cyclo[C(C)CCHC(CC)CHCH]* → CCHC(CC)CHCHCC* on Ru(0001) was studied in rev-vdW-DF2, where its C-C distance in the transition state (breaking bond) equals 2.00 Å, its magnitude of the transition state's imaginary frequency (rigid slab) equals 412 cm-1, its net Bader charge on the adsorbate in the transition state equals -1.59 e and its zero-point correction to the forward barrier equals -0.05 eV.